First-principles data

| Formula | Symmetry | System | Functional | Result |
|---|---|---|---|---|
| Mg₂CoIr₅B₂ | P4/mbm | 193Ir Mössbauer spectrum | r²SCAN | ⟨δ⟩ relative to Ir metal -0.24 mm/s |
| FeH₂P₃O₁₀ | P2₁/c | - | r²SCAN+U | Fe-site V_zz -2.36 ×10²¹ V/m²; EFG asymmetry (Fe) 0.72 |
| C₁₄H₁₄ClNO₄ | P1̄ | - | r²SCAN+rVV10 | electron density-of-states effective mass 6.8 m_e; conduction band effective density of states N_c at 300 K 4.5e+20 cm⁻³; energy separation between the two lowest conduction bands 0.28 eV; m_h 17 m_e; density of states effective mass of holes 11 m_e; effective density of states at the valence band edge at 300 K 9.2e+20 cm⁻³ |
| La₆InBi₂Te₃ | C2/m | - | r²SCAN+rVV10 | single-crystal elastic constant C11 123 GPa; single-crystal elastic constant C12 16.8 GPa; single-crystal elastic constant C13 18.7 GPa; single-crystal elastic constant C22 85.7 GPa; single-crystal elastic constant C23 58.4 GPa; single-crystal elastic constant C33 86.7 GPa |
| CsErSe₂ | R3̄m | - | r²SCAN+rVV10 | average net Bader charge per Cs atom 0.77 e; average net Bader charge per Er atom 1.91 e; average net Bader charge per Se atom -1.34 e |
| Pd₄Cu₃Au | Pmma | - | r²SCAN | CIELAB lightness L* 82; a* (CIELAB colour) 0.00; CIELAB b* 4; chroma in the CIE L*a*b* colour space 4 |
| Y₂CoAu | P4/mmm | - | r²SCAN | occupation n_4d per Y atom 2.2; mean energy of the filled yttrium 4d states measured from the Fermi level -2.06 eV; occupation n_3d per Co atom 7.8; mean energy of the filled cobalt 3d states measured from the Fermi level -1.93 eV; occupation n_5d per Au atom 9.6; mean energy of the filled gold 5d states measured from the Fermi level -5.06 eV |
| BaSrTi2N4 | P4mm | - | r²SCAN | E_g (r2SCAN, no SOC) 1.12 eV |